Compound, Functional, Remark, ΔE for host + InH3(g) → host with In in place of one Al + 3/2 H2(g) + Al(s) [eV], "E_seg (vs. equivalent site 4.2 Å deep, negative when this site is preferred) [eV]"
indium replacing one aluminum atom in the outermost layer of the (110) surface of RuAl terminated by aluminum and ruthenium, BEEF-vdW on rescaled rev-vdW-DF2 geometries, the same calculation in rev-vdW-DF2 missed its lab check on pure metals, -1.32, -1.45